Simulation summary

Within r2SCAN, Y2Rh5Zn2In in P4/mbm is found to have an interband ε2 (0.5 eV) of 67, an interband ε2 (0.75 eV) of 36, an interband ε2 (1 eV) of 24, an interband ε2 (1.25 eV) of 29, an interband ε2 (1.5 eV) of 28 and an interband ε2 (2 eV) of 16.